First-principles data

1. Pd2CaBa2 (R-3), (10-11) surface plane: r2SCAN γ_surf 0.44 J m⁻²
2. SnLa3 (I4/mmm), (112) surface plane: PBE γ_surf 0.71 J m⁻²
3. ThAcB2C2 (C2/m), (100) surface plane: r2SCAN γ_surf 1.37 J m⁻²
4. MnV (P4/nmm), (110) surface plane, no spin: PBE γ_surf 2.84 J m⁻²